DFT results

CoNi3W8 in Pm-3m was studied in revPBE, where its density of states within about 0.4 eV of the Fermi level equals 1.176 states/eV per atom, its spin polarisation near the Fermi level equals -10.98 % and its largest spin moment on one atom equals 1.117 μB.
trigonal Ge₇SiSn₄ in P3m1 ((0001) biaxial strain, ε = +1.6%) was studied in DFT (LDA), where its density of states within about 0.4 eV of the Fermi level equals 0.141 states/eV per atom and its mean in-plane stress, positive in tension equals 2.025 GPa.